DFT results

- NaCdCl3 (Pm-3m): LDA volume 26.0 Å³ per atom